First-principles data

tetragonal Si3CGe2 in I-4m2 | PBEsol | heat of formation 0.29 eV per atom